Crystal	Symmetry	System	Functional	Result
Ca3Pd9B2Ge	P-3	lanthanum-on-calcium substitution (La_Ca) (12-fold site), substituted fraction x = 1/9	PBEsol	density of states within about 0.4 eV of the Fermi energy 0.333 states/eV per atom
CaWO4	I41/a	(101) surface, 4.7 Å film	PBEsol	calculated minimum direct band gap 5.081 eV